Crystal, experiment, Theory, Remark, Result
hexagonal Zn(0001) contact on hexagonal GaN(10-10), -, r2SCAN+rVV10 with HSE06 band edges, this method failed a lab check: a barrier's change between two metals on one substrate, electron barrier 1.10 eV; hole barrier 2.10 eV
GaSb(110)/Lu3Si5 interface, -, r2SCAN with HSE06 band edges, this method failed a lab check: a barrier's change between two contacts on one III–V crystal; this method failed a lab check: a barrier's change between two nitrides or other such compounds on Si or Ge, electron barrier 0.13 eV; hole barrier 0.41 eV
Si(111)/V2B3 interface, -, r2SCAN with HSE06 band edges, this method failed its lab check, electron barrier 0.62 eV; hole barrier 0.50 eV
Pm-3m CuAu3(111) on R-3 ZnGeO3(0001), -, r2SCAN+rVV10 with HSE06 band edges, this method failed a lab check: a barrier's change between two metals on one substrate, electron barrier 1.74 eV; hole barrier 2.73 eV
cubic ScPd3(100) contact on hexagonal MnTe(10-12), -, r2SCAN+rVV10 with HSE06 band edges, this method failed a lab check: a barrier's change between two metals on one substrate, electron barrier 0.58 eV; hole barrier 0.49 eV
hexagonal TiSe(10-10) contact on SiO2(001) (P43212), -, r2SCAN+rVV10 with HSE06 band edges, this method failed a lab check: a barrier's change between two metals on one substrate, electron barrier 2.95 eV; hole barrier 4.64 eV
ZnO(0001)/WSi2 interface, -, r2SCAN with HSE06 band edges, this method failed its lab check, electron barrier -0.30 eV; hole barrier 2.80 eV
amorphous Be0.9Si0.1O1.1/4H-SiC stack, -, r2SCAN with hybrid band edges, a learned potential made the glass; this method failed a lab check: barrier for electrons, electron barrier 2.287 eV
amorphous MgSrO2/1L-WSe2 stack, -, r2SCAN with hybrid band edges, a learned potential made the glass; this method failed its lab check, electron barrier 2.59 eV; hole barrier 0.567 eV
monolayer ZrS3 on Ag(100), -, r2SCAN+rVV10 with HSE06 band edges, "the sheet didn't stay whole; this method failed a lab check: a barrier's change between two contacts, against spectra", electron barrier 0.651 eV; hole barrier 1.373 eV
hexagonal Pd2Si(10-10) contact on tetragonal BaTiO3(110), -, r2SCAN+rVV10 with HSE06 band edges, this method failed a lab check: a barrier's change between two metals on one substrate, electron barrier 0.04 eV; hole barrier 3.24 eV
tetragonal ZrH2(101) contact on cubic Ge(100), -, r2SCAN+rVV10 with HSE06 band edges, this method failed a lab check: a barrier's change between two metals on one substrate, electron barrier 0.63 eV; hole barrier 0.04 eV
L12 HfIr3(100) contact on cubic LaP(100), -, r2SCAN+rVV10 with HSE06 band edges, this method failed a lab check: a barrier's change between two metals on one substrate, electron barrier -0.47 eV; hole barrier 0.54 eV
ZnO(0001)/CaSn3 interface, -, r2SCAN with HSE06 band edges, this method failed its lab check, electron barrier -0.15 eV; hole barrier 2.65 eV
Au(111)–TiO2(001) (anatase type) interface, "Au on TiO2: Schottky barrier for electrons = 1 eV (film, approximate, air pressure lowered to 40 mbar, current-voltage)", r2SCAN+rVV10 with HSE06 band edges, -, electron barrier 0.56 eV
"Rh2Si on Si(111), with segregated Bi", -, r2SCAN with HSE06 band edges, this method failed its lab check, electron barrier 0.52 eV; hole barrier 0.60 eV
Ni(111)–TiO2(110) (brookite type) interface, "Ni on TiO2 (rutile): Schottky barrier for electrons = 1.1 eV (film, 298 K, effective barrier, thermally grown oxide on Ti, current-voltage)", r2SCAN+rVV10 with HSE06 band edges, -, electron barrier 0.54 eV
SiGe(110)/MgEr interface, -, r2SCAN with HSE06 band edges, this method failed its lab check; 4f levels left out, electron barrier 0.47 eV; hole barrier 0.56 eV
cubic MgAg(100) contact on rhombohedral GaBO3(10-14), -, r2SCAN+rVV10 with HSE06 band edges, this method failed a lab check: a barrier's change between two metals on one substrate, electron barrier 1.66 eV; hole barrier 4.65 eV
"Si(110)/PtSi interface, with interfacial Ga", -, r2SCAN with HSE06 band edges, this method failed its lab check, electron barrier 0.70 eV; hole barrier 0.42 eV
monolayer MoSe2 on VTe2, -, r2SCAN+rVV10 with HSE06 band edges, "this method failed a lab check: a barrier's change between two contacts, against spectra", electron barrier 1.037 eV; hole barrier 0.768 eV
amorphous SiO2/AlGaAs2 stack, -, r2SCAN with hybrid band edges, a learned potential made the glass; this method failed its lab check, electron barrier 2.857 eV; hole barrier 5.237 eV
diamond(110)/RhSn interface, -, r2SCAN with HSE06 band edges, this method failed its lab check, electron barrier 4.28 eV; hole barrier 1.02 eV
R-3m PdCoO2(0001) on P213 RuSi(100), -, r2SCAN+rVV10 with HSE06 band edges, this method failed a lab check: a barrier's change between two metals on one substrate, electron barrier 0.42 eV; hole barrier 0.28 eV